{"compound": "solid Zn2(C10H24N3O)2(Me)2 (C10H24N3O has SMILES CN(C)CC([O-])(CN(C)C)CN(C)C)", "system": "molecular crystal, space group P21/c, 2 formula units per primitive cell", "method": "rev-vdW-DF2", "ρ_calc [g/cc]": 1.320, "lattice parameter (unique axis) [angstrom]": 13.663, "lowest zone-centre optical phonon wavenumber [cm^-1]": 33}
{"compound": "Sn-doped monoclinic Hf₀.₅Zr₀.₅O₂ (P21/c) with 6.25% of cation sites substituted", "system": "clamped to the polar phase's (001) plane at -2% biaxial strain, in its own lowest orientation, one quasi-random Hf15Zr15Sn2O64 cell", "method": "r2SCAN+rVV10", "crystal density [g/cc]": 8.178, "effective frequency of the polar phonons [cm^-1]": 364}
{"compound": "(Zn, Si)-codoped w-GaN with Zn on 16.7% and Si on 16.7% of cation sites", "system": "(0001) film at 0% biaxial strain, one quasi-random Ga32Zn8Si8N48 cell", "method": "r2SCAN+rVV10", "crystal density [g/cc]": 5.740, "effective IR-active phonon frequency for E ⊥ c [cm^-1]": 552, "effective polar phonon frequency along c [cm^-1]": 534}
{"compound": "wurtzite Al₀.₇₅Sc₀.₂₅N with Be on 12.5% of the cation sites and compensating vacancies on 4.17% of the N sites", "system": "stress-free, one quasi-random Al30Sc12Be6N46 cell", "method": "r2SCAN+rVV10", "crystal density [g/cc]": 3.213, "effective IR-active phonon frequency for E ⊥ c [cm^-1]": 597, "effective polar phonon frequency along c [cm^-1]": 427}
{"compound": "solid Ru(C7H4BrO2)(acac)2 (C7H4BrO2 has SMILES O=c1ccc(Br)ccc1[O-])", "system": "molecular crystal, space group P21, 2 formula units per primitive cell", "method": "rev-vdW-DF2", "ρ_calc [g/cc]": 1.840, "lattice parameter (unique axis) [angstrom]": 7.789}
{"compound": "In-doped wurtzite AlN (16.7% of cations replaced), dopants in full columns along [0001]", "system": "stress-free, Al40In8N48 cell", "method": "r2SCAN+rVV10", "crystal density [g/cc]": 4.162, "effective IR-active phonon frequency for E ⊥ c [cm^-1]": 633, "effective polar phonon frequency along c [cm^-1]": 575}
{"compound": "AlN (wurtzite), Ge content 12.5% of cation sites, compensating cation vacancies 4.17% of cation sites", "system": "stress-free, one quasi-random Al40Ge6N48 cell", "method": "r2SCAN+rVV10", "crystal density [g/cc]": 3.618, "effective IR-active phonon frequency for E ⊥ c [cm^-1]": 647, "effective polar phonon frequency along c [cm^-1]": 587}
{"compound": "polar orthorhombic (Pca21) HfO2 with Zr on 75% of the cation sites, with the dopants filling adjacent cation planes in turn, normal to the polar phase's b axis", "system": "stress-free, Zr24Hf8O64 cell", "method": "r2SCAN+rVV10", "crystal density [g/cc]": 7.148, "effective frequency of the polar phonons [cm^-1]": 308}
{"compound": "solid Mo(C16H20)H2 (C16H20 has SMILES CC(C)(c1ccc[cH-]1)C(C)(C)c1ccc[cH-]1)", "system": "molecular crystal, space group C2/c, 4 formula units per primitive cell", "method": "rev-vdW-DF2", "ρ_calc [g/cc]": 1.605, "lattice parameter (unique axis) [angstrom]": 7.559}
{"compound": "Pca21-phase ZrO₂ doped with 6.25% La and 3.12% Ce (cation-site basis) and containing 1.56% compensating O vacancies (O-site basis)", "system": "stress-free, one quasi-random Zr29La2CeO63 cell", "method": "r2SCAN+rVV10", "crystal density [g/cc]": 6.070, "effective frequency of the polar phonons [cm^-1]": 285}
{"compound": "cation–anion codoped Pca2₁ HfO₂ (Nb on 3.12% of cation sites, N on 1.56% of anion sites)", "system": "stress-free, one quasi-random Hf31NbO63N cell", "method": "r2SCAN+rVV10", "crystal density [g/cc]": 10.434, "effective frequency of the polar phonons [cm^-1]": 311}
{"compound": "(Ca, Zr)-codoped w-GaN with Ca on 8.33% and Zr on 8.33% of cation sites", "system": "stress-free, one quasi-random Ga40Ca4Zr4N48 cell", "method": "r2SCAN+rVV10", "crystal density [g/cc]": 5.712, "effective IR-active phonon frequency for E ⊥ c [cm^-1]": 523, "effective polar phonon frequency along c [cm^-1]": 471}
{"compound": "monoclinic (P21/c) Hf0.5Zr0.5O2 with Al on 6.25% of the cation sites and compensating vacancies on 1.56% of the O sites", "system": "clamped to the polar phase's (111) plane at +3% biaxial strain, in its own lowest orientation, one quasi-random Hf15Zr15Al2O63 cell", "method": "r2SCAN+rVV10", "crystal density [g/cc]": 7.868, "effective frequency of the polar phonons [cm^-1]": 316}
{"compound": "solid Ir2(C3H3N2)2(CO)4 (C3H3N2 has SMILES c1cn[n-]c1)", "system": "molecular crystal, space group Pnma, 4 formula units per primitive cell, hypothetical packing copied from the Rh analogue", "method": "rev-vdW-DF2", "ρ_calc [g/cc]": 3.181, "shortest of the three unit-cell edge lengths [angstrom]": 6.408, "second largest of the lattice parameters a, b and c [angstrom]": 13.148, "longest unit-cell edge [angstrom]": 15.630}
{"compound": "solid Al(C8H20N3)Cl2 (C8H20N3 has SMILES CN(C)CC[N-]CCN(C)C)", "system": "molecular crystal, space group P21/c, 4 formula units per primitive cell, hypothetical packing copied from the Ga analogue, an ordered model of a disordered crystal", "method": "rev-vdW-DF2", "ρ_calc [g/cc]": 1.332, "lattice parameter (unique axis) [angstrom]": 13.546}
{"compound": "CuAl2", "space_group": "I4/mcm", "system": "randomly placed interstitial C atoms, 2.9 per 100 lattice sites", "method": "PBEsol", "crystal density [g/cc]": 4.47, "ΔV/V0 vs. the defect-free crystal with equal site count (uncertainty ≥ 0.5 percentage points) [%]": 1.5}
{"compound": "wz-GaN with a cation-site La concentration of 16.7%", "system": "(0001) film at -1% biaxial strain, one quasi-random Ga40La8N48 cell", "method": "r2SCAN+rVV10", "crystal density [g/cc]": 6.324, "effective IR-active phonon frequency for E ⊥ c [cm^-1]": 465, "effective polar phonon frequency along c [cm^-1]": 435}
{"compound": "N-substituted o-Hf₀.₅Zr₀.₅O₂ (Pca2₁, polar) with N on 3.12% of anion sites and compensating vacancies on 1.56% of O sites", "system": "(001) film at +2% biaxial strain, one quasi-random Hf16Zr16O61N2 cell", "method": "r2SCAN+rVV10", "crystal density [g/cc]": 7.987, "effective frequency of the polar phonons [cm^-1]": 289}
{"compound": "polar orthorhombic (Pca21) HfO₂ with Co on 3.12% of the cation sites and compensating vacancies on 1.56% of the O sites", "system": "stress-free, one quasi-random Hf31CoO63 cell", "method": "r2SCAN+rVV10", "crystal density [g/cc]": 10.351, "effective frequency of the polar phonons [cm^-1]": 309}
{"compound": "Hf₀.₅Zr₀.₅O₂ with the monoclinic P21/c structure, La acceptors on 6.25% of the cation sublattice, O-site vacancies (1.56%) providing charge compensation", "system": "clamped to the polar phase's (001) plane at -1% biaxial strain, in its own lowest orientation, one quasi-random Hf15Zr15La2O63 cell", "method": "r2SCAN+rVV10", "crystal density [g/cc]": 8.017, "effective frequency of the polar phonons [cm^-1]": 343}
{"compound": "tetragonal (P42/nmc) Hf0.5Zr0.5O2 with Co on 3.12% of the cation sites and compensating vacancies on 1.56% of the O sites", "system": "stress-free, one quasi-random Zr16Hf15CoO63 cell", "method": "r2SCAN+rVV10", "crystal density [g/cc]": 8.134}
{"compound": "polar orthorhombic (Pca21) Hf0.5Zr0.5O2 with Si on 6.25% of the cation sites", "system": "(001) film at -2% biaxial strain, one quasi-random Hf15Zr15Si2O64 cell", "method": "r2SCAN+rVV10", "crystal density [g/cc]": 8.162, "effective frequency of the polar phonons [cm^-1]": 305}
{"compound": "P42/nmc-phase ZrO₂ (tetragonal)", "system": "clamped to the polar phase's (001) plane at -1% biaxial strain, in its own lowest orientation", "method": "r2SCAN+rVV10", "crystal density [g/cc]": 6.140, "effective frequency of the polar phonons [cm^-1]": 223}
{"compound": "HfO₂ with the monoclinic P21/c structure, La acceptors on 6.25% of the cation sublattice, O-site vacancies (1.56%) providing charge compensation", "system": "clamped to the polar phase's (001) plane at +2% biaxial strain, in its own lowest orientation, one quasi-random Hf30La2O63 cell", "method": "r2SCAN+rVV10", "crystal density [g/cc]": 9.828, "effective frequency of the polar phonons [cm^-1]": 322}
{"compound": "cobalt disilicide", "space_group": "Fm-3m, cubic", "system": "randomly distributed C_Si substitutional defects, 5.8 per 100 lattice sites, or 9% of the Si sites", "method": "PBEsol", "remark": "many defects may have changed form on relaxing; not fully relaxed", "crystal density [g/cc]": 5.16, "ΔV/V0 vs. the defect-free crystal with equal site count (uncertainty ≥ 0.5 percentage points) [%]": -3.8}
{"compound": "TiSi2", "space_group": "Fddd", "system": "randomly placed interstitial C atoms, 6.2 per 100 lattice sites", "method": "PBEsol", "remark": "a cell changed shape, which a film might not allow", "crystal density [g/cc]": 4.20, "ΔV/V0 vs. the defect-free crystal with equal site count (uncertainty ≥ 0.5 percentage points) [%]": 1.7}
{"compound": "amorphous CoSi", "system": "melt-quenched", "method": "PBEsol", "remark": "a learned potential made the glass", "volumetric mass density [g/cc]": 6.40, "volume change from the P213 crystal with as many atoms (uncertain by 0.5 points or more) [%]": 7.1}
{"compound": "Ga₂Cl₄H₂(s)", "system": "molecular crystal, space group C2/c, 2 formula units per primitive cell", "method": "rev-vdW-DF2", "ρ_calc [g/cc]": 2.626, "lattice parameter (unique axis) [angstrom]": 11.895, "lowest zone-centre optical phonon wavenumber [cm^-1]": 17}
{"compound": "solid In(C9H19N2)2Cl (C9H19N2 has SMILES CCC(=NC(C)C)[N-]C(C)C)", "system": "molecular crystal, space group C2/c, 2 formula units per primitive cell, hypothetical packing copied from the Al analogue", "method": "rev-vdW-DF2", "ρ_calc [g/cc]": 1.342, "lattice parameter (unique axis) [angstrom]": 8.199}
{"compound": "wurtzite AlN with Ga on 12.5% of the cation sites and La on 12.5% of the cation sites", "system": "stress-free, one quasi-random Al36Ga6La6N48 cell", "method": "r2SCAN+rVV10", "crystal density [g/cc]": 4.330, "effective IR-active phonon frequency for E ⊥ c [cm^-1]": 534, "effective polar phonon frequency along c [cm^-1]": 488}
{"compound": "P42/nmc-phase HfO₂ (tetragonal)", "system": "clamped to the polar phase's (111) plane at -3% biaxial strain, in its own lowest orientation", "method": "r2SCAN+rVV10", "remark": "the tetragonal cell is distorted, and is tetragonal only on average", "crystal density [g/cc]": 10.096, "effective frequency of the polar phonons [cm^-1]": 298}
{"compound": "wz-AlN with a cation-site B concentration of 8.33%", "system": "stress-free, one quasi-random Al44B4N48 cell", "method": "r2SCAN+rVV10", "crystal density [g/cc]": 3.306, "effective IR-active phonon frequency for E ⊥ c [cm^-1]": 674, "effective polar phonon frequency along c [cm^-1]": 619}